First-principles data

## pristine Si(001)(2×1), band of the symmetric stretch of H bonded to two Si (one mode per cell) at the reacting site after the step Si2H6(g) → Si2H5* + H* (at the two atoms of one dimer (bare Si and bare Ge)), cell covering 2.4 square nanometres
PBEsol results
remark: not checked against measurements; the product may have lower forms; rough, from few k-points
in-plane infrared intensity Ix + Iy per cell: 36 km/mol